Relaxed structures from a DFT study of the reaction In(CH3)2* → InCH3* + CH3* (decomposition of an adsorbed fragment; the group's CH3 moves to a surface Al atom that is three or more bonds from its site, and its In atom bonds to a surface N atom that is two bonds from its site) at two bonded surface atoms (Al-H and N-In(CH3)2) on otherwise clean AlN(10-10)

They can include metastable forms, forms that only their symmetry keeps from distorting, and reference structures, such as a clean host or a free molecule. Many lattices were held, and may come from another functional. Learned potentials proposed many of the starting structures, and made any amorphous part.

A slab (48 Al, 2 C, 23 H, 1 In and 48 N atoms), relaxed in r2SCAN+rVV10 with the first 48 atoms held:
122
Lattice="12.4152 0 0 0 9.9456 0 0 0 25" pbc="T T F"
H 0 4.48 6
H 3.104 4.48 6
H 6.208 4.48 6
H 9.311 4.48 6
H 0 9.453 6
H 3.104 9.453 6
H 6.208 9.453 6
H 9.311 9.453 6
H 0 2.213 6.542
H 3.104 2.213 6.542
H 6.208 2.213 6.542
H 9.311 2.213 6.542
H 0 7.186 6.542
H 3.104 7.186 6.542
H 6.208 7.186 6.542
H 9.311 7.186 6.542
Al 0 0 7.501
Al 3.104 0 7.501
Al 6.208 0 7.501
Al 9.311 0 7.501
N 0 1.898 7.501
N 3.104 1.898 7.501
N 6.208 1.898 7.501
N 9.311 1.898 7.501
Al 0 4.973 7.501
Al 3.104 4.973 7.501
Al 6.208 4.973 7.501
Al 9.311 4.973 7.501
N 0 6.871 7.501
N 3.104 6.871 7.501
N 6.208 6.871 7.501
N 9.311 6.871 7.501
Al 1.552 2.486 8.397
Al 4.656 2.486 8.397
Al 7.76 2.486 8.397
Al 10.863 2.486 8.397
N 1.552 4.385 8.397
N 4.656 4.385 8.397
N 7.76 4.385 8.397
N 10.863 4.385 8.397
Al 1.552 7.459 8.397
Al 4.656 7.459 8.397
Al 7.76 7.459 8.397
Al 10.863 7.459 8.397
N 1.552 9.357 8.397
N 4.656 9.357 8.397
N 7.76 9.357 8.397
N 10.863 9.357 8.397
N 1.561 1.877 10.183
N 4.656 1.87 10.171
N 7.756 1.876 10.177
N 10.865 1.873 10.177
Al 1.552 4.931 10.194
Al 4.655 4.937 10.188
Al 7.757 4.931 10.196
Al 10.862 4.934 10.196
N 1.552 6.843 10.177
N 4.655 6.846 10.177
N 7.759 6.841 10.176
N 10.862 6.845 10.178
Al 1.553 9.914 10.195
Al 4.657 9.911 10.195
Al 7.76 9.912 10.195
Al 10.864 9.908 10.196
Al 0.005 2.477 11.045
Al 9.31 2.476 11.043
Al 9.309 7.45 11.046
Al -0.001 7.452 11.043
Al 3.102 7.46 11.037
Al 6.21 7.454 11.039
Al 3.122 2.468 11.07
Al 6.194 2.471 11.058
N 0 4.362 11.085
N 3.111 4.359 11.08
N 6.197 4.361 11.087
N 9.309 4.362 11.086
N 0.001 9.336 11.085
N 3.103 9.341 11.085
N 6.209 9.335 11.081
N 9.311 9.334 11.084
N 0.004 1.848 12.88
N 9.316 1.844 12.875
N 3.123 1.861 12.896
N 6.203 1.856 12.863
Al 3.089 4.918 12.911
Al 6.212 4.915 12.928
N 0 6.818 12.875
N 3.105 6.817 12.871
N 6.207 6.813 12.874
N 9.307 6.816 12.881
Al 6.212 9.906 12.949
Al 9.307 4.915 12.957
Al 12.413 4.919 12.954
Al 0.001 9.893 12.957
Al 3.103 9.909 12.958
Al 9.313 9.891 12.955
Al 1.562 2.585 13.518
Al 7.754 2.572 13.507
Al 10.865 2.587 13.519
Al 1.552 7.565 13.51
Al 4.658 7.58 13.489
Al 7.756 7.562 13.525
Al 10.862 7.558 13.519
Al 4.679 2.478 13.745
N 1.557 4.341 13.713
N 4.64 4.349 13.735
N 7.749 4.325 13.717
N 10.861 4.338 13.726
N 1.554 9.312 13.724
N 4.659 9.319 13.709
N 7.759 9.311 13.72
N 10.864 9.308 13.723
H 4.842 2.285 15.419
In 4.579 4.32 15.962
H 7.206 5.05 16.108
H 1.911 4.702 16.443
H 6.17 6.463 16.431
C 6.327 5.399 16.651
H 2.344 3.036 16.849
C 2.661 4.079 16.932
H 6.474 5.305 17.728
H 2.736 4.338 17.99

A slab (48 Al, 2 C, 23 H, 1 In and 48 N atoms), relaxed in r2SCAN+rVV10 with the first 48 atoms held:
122
Lattice="12.4152 0 0 0 9.9456 0 0 0 25" pbc="T T F"
H 0 4.48 6
H 3.104 4.48 6
H 6.208 4.48 6
H 9.311 4.48 6
H 0 9.453 6
H 3.104 9.453 6
H 6.208 9.453 6
H 9.311 9.453 6
H 0 2.213 6.542
H 3.104 2.213 6.542
H 6.208 2.213 6.542
H 9.311 2.213 6.542
H 0 7.186 6.542
H 3.104 7.186 6.542
H 6.208 7.186 6.542
H 9.311 7.186 6.542
Al 0 0 7.501
Al 3.104 0 7.501
Al 6.208 0 7.501
Al 9.311 0 7.501
N 0 1.898 7.501
N 3.104 1.898 7.501
N 6.208 1.898 7.501
N 9.311 1.898 7.501
Al 0 4.973 7.501
Al 3.104 4.973 7.501
Al 6.208 4.973 7.501
Al 9.311 4.973 7.501
N 0 6.871 7.501
N 3.104 6.871 7.501
N 6.208 6.871 7.501
N 9.311 6.871 7.501
Al 1.552 2.486 8.397
Al 4.656 2.486 8.397
Al 7.76 2.486 8.397
Al 10.863 2.486 8.397
N 1.552 4.385 8.397
N 4.656 4.385 8.397
N 7.76 4.385 8.397
N 10.863 4.385 8.397
Al 1.552 7.459 8.397
Al 4.656 7.459 8.397
Al 7.76 7.459 8.397
Al 10.863 7.459 8.397
N 1.552 9.357 8.397
N 4.656 9.357 8.397
N 7.76 9.357 8.397
N 10.863 9.357 8.397
N 1.556 1.876 10.177
N 4.656 1.87 10.171
N 7.751 1.877 10.183
N 10.861 1.873 10.178
Al 1.554 4.931 10.196
Al 4.657 4.937 10.188
Al 7.76 4.931 10.194
Al 10.864 4.934 10.196
N 1.552 6.841 10.177
N 4.657 6.846 10.177
N 7.76 6.842 10.177
N 10.865 6.844 10.179
Al 1.552 9.912 10.194
Al 4.655 9.911 10.194
Al 7.759 9.914 10.195
Al 10.863 9.908 10.196
Al 0.002 2.476 11.043
Al 9.307 2.477 11.045
Al 0.003 7.45 11.046
Al 3.101 7.454 11.04
Al 6.21 7.46 11.037
Al 9.312 7.452 11.043
Al 3.118 2.471 11.057
Al 6.189 2.468 11.07
N 0.002 4.362 11.087
N 3.115 4.361 11.086
N 6.2 4.359 11.081
N 9.312 4.362 11.086
N 0 9.334 11.085
N 3.102 9.335 11.081
N 6.209 9.341 11.085
N 9.31 9.336 11.086
N 9.307 1.849 12.881
N 12.411 1.845 12.876
N 3.108 1.856 12.861
N 6.189 1.861 12.895
Al 3.1 4.915 12.927
Al 6.223 4.917 12.912
N 0.005 6.816 12.882
N 3.104 6.813 12.874
N 6.207 6.817 12.871
N 9.313 6.818 12.876
Al 3.099 9.906 12.948
Al 0.004 4.915 12.958
Al 9.314 4.919 12.955
Al 6.209 9.909 12.957
Al 9.31 9.894 12.957
Al 12.414 9.891 12.954
Al 1.558 2.573 13.506
Al 7.749 2.587 13.519
Al 10.861 2.587 13.518
Al 1.556 7.562 13.526
Al 4.654 7.579 13.489
Al 7.76 7.564 13.511
Al 10.865 7.56 13.518
Al 4.632 2.477 13.743
N 1.563 4.325 13.716
N 4.671 4.348 13.733
N 7.754 4.342 13.714
N 10.865 4.337 13.728
N 1.552 9.313 13.72
N 4.653 9.319 13.707
N 7.758 9.311 13.724
N 10.862 9.309 13.724
H 4.459 2.282 15.416
In 4.727 4.317 15.96
H 2.101 5.035 16.121
H 3.13 6.466 16.374
H 7.353 4.794 16.562
C 2.985 5.409 16.64
H 7.045 3.057 16.663
C 6.646 4.042 16.917
H 2.851 5.359 17.721
H 6.543 4.111 18.001

A slab (48 Al, 2 C, 23 H, 1 In and 48 N atoms), relaxed in r2SCAN+rVV10 with the first 48 atoms held:
122
Lattice="12.4152 0 0 0 9.9456 0 0 0 25" pbc="T T F"
H 0 4.48 6
H 3.104 4.48 6
H 6.208 4.48 6
H 9.311 4.48 6
H 0 9.453 6
H 3.104 9.453 6
H 6.208 9.453 6
H 9.311 9.453 6
H 0 2.213 6.542
H 3.104 2.213 6.542
H 6.208 2.213 6.542
H 9.311 2.213 6.542
H 0 7.186 6.542
H 3.104 7.186 6.542
H 6.208 7.186 6.542
H 9.311 7.186 6.542
Al 0 0 7.501
Al 3.104 0 7.501
Al 6.208 0 7.501
Al 9.311 0 7.501
N 0 1.898 7.501
N 3.104 1.898 7.501
N 6.208 1.898 7.501
N 9.311 1.898 7.501
Al 0 4.973 7.501
Al 3.104 4.973 7.501
Al 6.208 4.973 7.501
Al 9.311 4.973 7.501
N 0 6.871 7.501
N 3.104 6.871 7.501
N 6.208 6.871 7.501
N 9.311 6.871 7.501
Al 1.552 2.486 8.397
Al 4.656 2.486 8.397
Al 7.76 2.486 8.397
Al 10.863 2.486 8.397
N 1.552 4.385 8.397
N 4.656 4.385 8.397
N 7.76 4.385 8.397
N 10.863 4.385 8.397
Al 1.552 7.459 8.397
Al 4.656 7.459 8.397
Al 7.76 7.459 8.397
Al 10.863 7.459 8.397
N 1.552 9.357 8.397
N 4.656 9.357 8.397
N 7.76 9.357 8.397
N 10.863 9.357 8.397
N 1.56 1.88 10.184
N 4.646 1.869 10.161
N 7.768 1.873 10.165
N 10.867 1.878 10.178
Al 1.558 4.937 10.208
Al 4.639 4.946 10.177
Al 7.766 4.949 10.176
Al 10.859 4.934 10.213
N 1.561 6.845 10.186
N 4.653 6.843 10.172
N 7.752 6.848 10.182
N 10.859 6.842 10.186
Al 1.555 9.909 10.195
Al 4.648 9.905 10.191
Al 7.763 9.907 10.186
Al 10.867 9.906 10.195
Al 0.009 2.478 11.047
Al 6.194 2.458 11.013
Al 9.312 2.478 11.032
N 6.21 4.351 11.03
Al 9.304 7.447 11.05
Al 3.122 2.472 11.074
N 3.12 4.362 11.114
N 9.284 4.367 11.134
N 12.412 4.364 11.108
Al 0.008 7.448 11.051
Al 3.124 7.454 11.089
Al 6.182 7.467 11.063
N -0.001 9.336 11.085
N 3.098 9.34 11.073
N 6.214 9.338 11.051
N 9.314 9.333 11.084
N 6.211 1.844 12.789
Al 6.198 4.961 12.782
N 0.005 1.854 12.881
N 3.119 1.861 12.895
N 9.321 1.863 12.866
N 3.127 6.83 12.896
N 6.198 6.831 12.874
N 9.288 6.813 12.912
N 12.412 6.82 12.894
Al 3.117 9.889 12.941
Al 6.191 9.892 12.903
Al 9.316 9.9 12.942
Al -0.001 4.923 12.986
Al 3.104 4.949 12.969
Al 9.283 4.921 13.014
Al 0.008 9.893 12.955
Al 7.735 2.519 13.465
Al 1.567 2.584 13.522
Al 10.872 2.589 13.519
Al 1.573 7.561 13.521
Al 7.73 7.607 13.496
Al 10.859 7.568 13.524
Al 4.698 2.408 13.707
N 4.715 4.303 13.697
N 1.555 9.314 13.718
N 10.861 9.32 13.72
N 4.667 9.355 13.67
N 7.756 9.354 13.705
N 1.563 4.337 13.752
N 7.645 4.295 13.822
N 10.842 4.337 13.761
Al 4.651 7.549 13.852
H 5.2 2.313 15.352
In 5.861 4.338 15.483
C 4.537 7.025 15.779
H 4.005 6.108 16.075
H 3.914 7.848 16.163
H 5.455 7.098 16.379
C 6.526 4.634 17.477
H 7.311 5.391 17.471
H 6.92 3.693 17.86
H 5.692 4.973 18.091

A slab (48 Al, 2 C, 23 H, 1 In and 48 N atoms), relaxed in r2SCAN+rVV10 with the first 48 atoms held:
122
Lattice="12.4152 0 0 0 9.9456 0 0 0 25" pbc="T T F"
H 0 4.48 6
H 3.104 4.48 6
H 6.208 4.48 6
H 9.311 4.48 6
H 0 9.453 6
H 3.104 9.453 6
H 6.208 9.453 6
H 9.311 9.453 6
H 0 2.213 6.542
H 3.104 2.213 6.542
H 6.208 2.213 6.542
H 9.311 2.213 6.542
H 0 7.186 6.542
H 3.104 7.186 6.542
H 6.208 7.186 6.542
H 9.311 7.186 6.542
Al 0 0 7.501
Al 3.104 0 7.501
Al 6.208 0 7.501
Al 9.311 0 7.501
N 0 1.898 7.501
N 3.104 1.898 7.501
N 6.208 1.898 7.501
N 9.311 1.898 7.501
Al 0 4.973 7.501
Al 3.104 4.973 7.501
Al 6.208 4.973 7.501
Al 9.311 4.973 7.501
N 0 6.871 7.501
N 3.104 6.871 7.501
N 6.208 6.871 7.501
N 9.311 6.871 7.501
Al 1.552 2.486 8.397
Al 4.656 2.486 8.397
Al 7.76 2.486 8.397
Al 10.863 2.486 8.397
N 1.552 4.385 8.397
N 4.656 4.385 8.397
N 7.76 4.385 8.397
N 10.863 4.385 8.397
Al 1.552 7.459 8.397
Al 4.656 7.459 8.397
Al 7.76 7.459 8.397
Al 10.863 7.459 8.397
N 1.552 9.357 8.397
N 4.656 9.357 8.397
N 7.76 9.357 8.397
N 10.863 9.357 8.397
N 1.547 1.871 10.165
N 4.652 1.878 10.175
N 7.749 1.882 10.189
N 10.868 1.881 10.182
Al 1.541 4.936 10.175
Al 4.667 4.936 10.176
Al 7.76 4.929 10.206
Al 10.874 4.926 10.213
N 1.551 6.844 10.173
N 4.66 6.846 10.174
N 7.761 6.842 10.179
N 10.865 6.838 10.18
Al 1.546 9.917 10.19
Al 4.658 9.922 10.191
Al 7.759 9.916 10.197
Al 10.864 9.915 10.195
N 3.101 4.348 11.016
Al 12.414 7.446 11.044
Al 3.103 7.479 11.012
Al 6.212 7.461 11.039
Al 9.314 7.45 11.046
Al 0.021 2.472 11.072
Al 3.09 2.451 11.072
Al 6.183 2.474 11.076
Al 9.312 2.476 11.051
N 0.026 4.365 11.124
N 6.195 4.365 11.107
N 9.315 4.362 11.104
N 3.105 9.348 11.068
N 6.207 9.345 11.09
N 9.31 9.338 11.087
N 12.412 9.33 11.08
Al 3.099 4.932 12.765
N 3.103 6.821 12.833
N 0.002 1.864 12.869
N 3.083 1.87 12.857
N 6.179 1.874 12.918
N 9.305 1.855 12.89
N 0.012 6.797 12.887
N 6.206 6.824 12.876
N 9.315 6.817 12.884
Al 3.099 9.932 12.935
Al 12.41 9.913 12.945
Al 0.043 4.897 13.004
Al 6.202 4.929 12.959
Al 9.323 4.917 12.979
Al 6.203 9.914 12.965
Al 9.312 9.897 12.959
Al 7.749 2.594 13.53
Al 10.874 2.58 13.523
Al 1.557 7.58 13.478
Al 4.649 7.585 13.475
Al 7.761 7.567 13.515
Al 10.874 7.558 13.518
Al 4.606 2.503 13.709
N 7.749 4.348 13.744
N 4.591 4.379 13.704
N 1.553 9.315 13.686
N 4.644 9.323 13.713
N 7.756 9.316 13.724
N 10.866 9.307 13.719
Al 1.535 2.421 13.821
N 1.67 4.327 13.787
N 10.886 4.334 13.754
H 4.185 2.431 15.393
In 3.2 4.224 15.462
C 1.425 1.89 15.753
H 0.395 1.521 15.888
H 2.078 1.041 15.975
H 1.546 2.615 16.574
H 3.141 6.358 17.122
C 3.2 5.286 17.317
H 2.339 4.982 17.911
H 4.119 5.068 17.862

A slab (48 Al, 2 C, 23 H, 1 In and 48 N atoms), relaxed in r2SCAN+rVV10 with the first 48 atoms held:
122
Lattice="12.4152 0 0 0 9.9456 0 0 0 25" pbc="T T F"
H 0 4.48 6
H 3.104 4.48 6
H 6.208 4.48 6
H 9.311 4.48 6
H 0 9.453 6
H 3.104 9.453 6
H 6.208 9.453 6
H 9.311 9.453 6
H 0 2.213 6.542
H 3.104 2.213 6.542
H 6.208 2.213 6.542
H 9.311 2.213 6.542
H 0 7.186 6.542
H 3.104 7.186 6.542
H 6.208 7.186 6.542
H 9.311 7.186 6.542
Al 0 0 7.501
Al 3.104 0 7.501
Al 6.208 0 7.501
Al 9.311 0 7.501
N 0 1.898 7.501
N 3.104 1.898 7.501
N 6.208 1.898 7.501
N 9.311 1.898 7.501
Al 0 4.973 7.501
Al 3.104 4.973 7.501
Al 6.208 4.973 7.501
Al 9.311 4.973 7.501
N 0 6.871 7.501
N 3.104 6.871 7.501
N 6.208 6.871 7.501
N 9.311 6.871 7.501
Al 1.552 2.486 8.397
Al 4.656 2.486 8.397
Al 7.76 2.486 8.397
Al 10.863 2.486 8.397
N 1.552 4.385 8.397
N 4.656 4.385 8.397
N 7.76 4.385 8.397
N 10.863 4.385 8.397
Al 1.552 7.459 8.397
Al 4.656 7.459 8.397
Al 7.76 7.459 8.397
Al 10.863 7.459 8.397
N 1.552 9.357 8.397
N 4.656 9.357 8.397
N 7.76 9.357 8.397
N 10.863 9.357 8.397
N 1.548 1.871 10.165
N 4.652 1.877 10.174
N 7.749 1.882 10.189
N 10.868 1.882 10.182
Al 1.541 4.935 10.176
Al 4.666 4.935 10.176
Al 7.76 4.929 10.207
Al 10.874 4.925 10.213
N 1.551 6.843 10.172
N 4.66 6.845 10.174
N 7.761 6.842 10.179
N 10.865 6.838 10.179
Al 1.546 9.917 10.19
Al 4.658 9.921 10.19
Al 7.759 9.916 10.197
Al 10.864 9.915 10.195
N 3.102 4.347 11.018
Al -0.001 7.446 11.044
Al 9.315 7.45 11.046
Al 3.104 7.478 11.012
Al 6.212 7.46 11.04
Al 0.022 2.471 11.073
Al 3.091 2.45 11.072
Al 6.183 2.473 11.076
Al 9.312 2.476 11.051
N 0.027 4.364 11.124
N 6.194 4.365 11.109
N 9.315 4.362 11.104
N 3.105 9.347 11.067
N 6.207 9.344 11.089
N 9.311 9.337 11.086
N 12.412 9.33 11.08
Al 3.1 4.93 12.768
N 3.104 6.82 12.832
N 0.004 1.864 12.87
N 3.083 1.87 12.857
N 6.181 1.873 12.915
N 9.306 1.854 12.89
N 0.011 6.796 12.886
N 6.205 6.822 12.877
N 9.315 6.816 12.884
Al 3.099 9.932 12.934
Al 12.411 9.912 12.945
Al 0.042 4.897 13.003
Al 6.201 4.927 12.962
Al 9.322 4.917 12.979
Al 6.205 9.913 12.963
Al 9.312 9.896 12.959
Al 7.75 2.592 13.53
Al 10.874 2.58 13.523
Al 1.558 7.577 13.475
Al 4.649 7.586 13.473
Al 7.761 7.566 13.515
Al 10.874 7.557 13.517
Al 4.608 2.492 13.714
N 7.749 4.347 13.745
N 4.59 4.373 13.712
N 1.553 9.311 13.684
N 4.644 9.324 13.71
N 7.757 9.315 13.724
N 10.866 9.307 13.718
Al 1.537 2.424 13.821
N 1.67 4.33 13.79
N 10.886 4.334 13.754
H 4.203 2.401 15.387
In 3.204 4.213 15.468
C 1.419 1.895 15.754
H 1.982 0.977 15.944
H 0.357 1.644 15.914
H 1.639 2.582 16.587
C 3.188 5.11 17.409
H 2.267 5.68 17.539
H 4.049 5.769 17.525
H 3.233 4.317 18.156

A slab (48 Al, 2 C, 23 H, 1 In and 48 N atoms), relaxed in r2SCAN+rVV10 with the first 48 atoms held:
122
Lattice="12.4152 0 0 0 9.9456 0 0 0 25" pbc="T T F"
H 0 4.48 6
H 3.104 4.48 6
H 6.208 4.48 6
H 9.311 4.48 6
H 0 9.453 6
H 3.104 9.453 6
H 6.208 9.453 6
H 9.311 9.453 6
H 0 2.213 6.542
H 3.104 2.213 6.542
H 6.208 2.213 6.542
H 9.311 2.213 6.542
H 0 7.186 6.542
H 3.104 7.186 6.542
H 6.208 7.186 6.542
H 9.311 7.186 6.542
Al 0 0 7.501
Al 3.104 0 7.501
Al 6.208 0 7.501
Al 9.311 0 7.501
N 0 1.898 7.501
N 3.104 1.898 7.501
N 6.208 1.898 7.501
N 9.311 1.898 7.501
Al 0 4.973 7.501
Al 3.104 4.973 7.501
Al 6.208 4.973 7.501
Al 9.311 4.973 7.501
N 0 6.871 7.501
N 3.104 6.871 7.501
N 6.208 6.871 7.501
N 9.311 6.871 7.501
Al 1.552 2.486 8.397
Al 4.656 2.486 8.397
Al 7.76 2.486 8.397
Al 10.863 2.486 8.397
N 1.552 4.385 8.397
N 4.656 4.385 8.397
N 7.76 4.385 8.397
N 10.863 4.385 8.397
Al 1.552 7.459 8.397
Al 4.656 7.459 8.397
Al 7.76 7.459 8.397
Al 10.863 7.459 8.397
N 1.552 9.357 8.397
N 4.656 9.357 8.397
N 7.76 9.357 8.397
N 10.863 9.357 8.397
N 1.548 1.872 10.166
N 4.652 1.877 10.175
N 7.75 1.882 10.188
N 10.868 1.881 10.182
Al 1.542 4.935 10.176
Al 4.667 4.935 10.176
Al 7.759 4.928 10.207
Al 10.873 4.925 10.212
N 1.551 6.843 10.173
N 4.66 6.845 10.173
N 7.761 6.841 10.179
N 10.864 6.838 10.179
Al 1.546 9.917 10.189
Al 4.659 9.921 10.19
Al 7.759 9.915 10.197
Al 10.863 9.915 10.195
N 3.103 4.347 11.019
Al 9.314 7.45 11.046
Al 12.414 7.447 11.043
Al 3.104 7.479 11.012
Al 6.212 7.457 11.04
Al 0.021 2.47 11.074
Al 3.091 2.451 11.074
Al 6.184 2.473 11.075
Al 9.312 2.475 11.052
N 0.025 4.363 11.123
N 6.193 4.365 11.111
N 9.314 4.361 11.104
N 3.104 9.347 11.067
N 6.208 9.342 11.087
N 9.311 9.337 11.086
N 12.412 9.33 11.08
Al 3.105 4.932 12.769
N 3.108 6.821 12.831
N 0.004 1.862 12.875
N 3.081 1.869 12.86
N 6.186 1.87 12.909
N 9.307 1.854 12.89
N 0.01 6.797 12.883
N 6.204 6.819 12.879
N 9.315 6.815 12.884
Al 3.097 9.93 12.934
Al 12.411 9.909 12.944
Al 0.038 4.899 12.998
Al 6.196 4.923 12.968
Al 9.321 4.916 12.979
Al 6.207 9.912 12.96
Al 9.312 9.895 12.959
Al 7.75 2.591 13.529
Al 10.874 2.579 13.526
Al 1.559 7.572 13.474
Al 4.65 7.589 13.474
Al 7.76 7.564 13.515
Al 10.872 7.556 13.516
Al 4.615 2.48 13.719
N 7.748 4.346 13.746
N 4.585 4.364 13.72
N 1.553 9.306 13.685
N 4.646 9.327 13.704
N 7.757 9.313 13.723
N 10.867 9.306 13.718
Al 1.537 2.437 13.811
N 1.667 4.339 13.779
N 10.885 4.334 13.753
H 4.257 2.364 15.382
In 3.179 4.176 15.468
H 1.27 0.884 15.759
C 1.34 1.978 15.756
H 0.371 2.388 16.08
H 2.035 2.202 16.576
C 3.145 4.982 17.447
H 3.236 6.068 17.421
H 2.2 4.708 17.916
H 3.975 4.562 18.015
